Computed values

- β-phase ZrF<sub>4</sub>(100), top Zr atom (originally bonded to 6 F) carrying 2 H (the surface has 2 F fewer), lateral cell area of 1.54 nm²: r2SCAN+rVV10 atoms-in-molecules (AIM) Bader charge of Zr 2.63 e, total Bader charge of the ligands -1.05 e, displacement of the Zr atom toward the vacuum 0.00 Å, shortest zirconium–surface bond length 2.12 Å, N<sub>b</sub>(Zr–surface), remaining 4
- m-ZrO<sub>2</sub>(-111) fluorinated to 18.0 F per nm², top Zr atom (originally bonded to already come out onto the surface, 6.4 Å from its site, and has 6 F) carrying 4 C2H5 (the surface has 4 F fewer), restructured surface, 1.33 nm² supercell: r2SCAN+rVV10 (remark: includes a rearrangement of the surface; the surface has many rebuilt forms, and lower ones may exist; the surface is metastable, as it has a lower form) atoms-in-molecules (AIM) Bader charge of Zr 2.21 e, total Bader charge of the ligands -1.82 e, displacement of the Zr atom toward the vacuum 0.19 Å, shortest zirconium–surface bond length 2.14 Å, N<sub>b</sub>(Zr–surface), remaining 1
- zincblende GeSi, Zr incorporated on the Si sublattice: r²SCAN Bader charge of the Zr atom in charge state 0 1.47 e
- β-phase ZrF<sub>4</sub>(-111), top Zr atom (originally bonded to 6 F), lateral cell area of 1.80 nm²: r2SCAN+rVV10 atoms-in-molecules (AIM) Bader charge of Zr 2.89 e, shortest zirconium–surface bond length 1.99 Å